First-principles data

compound & symmetry & system & method & remark & result \\
\hline
Ga2Ge2O7 & C2/m & (010) surface, 8.5 Å film & HSE12 & - & electron affinity (EA) 4.28 eV \\
Ru2CuO6 & P42/mnm & (100) surface, 6.7 Å film & DFT (r2SCAN) & - & work function 6.32 eV \\
Ba$_{2}$AuP(11$\bar{2}$0) surface & R3m & 9.1 Å thick film & DFT (r2SCAN) & - & ionization potential (IP) 2.78 eV \\
Ca4Al5NiO13 & P-42c & middle pair & DFT-PBEsol & doubtful: the cell, or its vacuum, may be too small for this result & defect–defect interaction energy (negative if attractive) 0.015 eV \\
ZrNi$_{2}$Sn(10$\bar{1}$0) surface & P6$_{3}$/mmc & 11.0 Å thick film & HSEsol & - & work function 3.65 eV \\
In3AsS3 & P1 & Ge substituting for As, 1 in 4 & DFT (r2SCAN) & - & cell parameter a 4.013 Å; cell length b 7.227 Å; cell parameter along the c axis 7.221 Å; average distance from the dopant site to its 4 nearest neighbors 2.597 Å; lattice volume change on a per-atom basis 0.571 % \\
Hf6ZrTi2 & P6/mmm & (11-20) surface, 9.7 Å film & hybrid DFT (HSE06) & doubtful: it includes the strain energy of another functional's geometry & surface formation energy 2.02 J m-2 \\
MgTe & R-3m & neutral He interstitial, 28-atom cell, Mg-rich & HSE06+D3(BJ) & doubtful: it includes the strain energy of another functional's geometry & E$_{f}$ 0.28 eV \\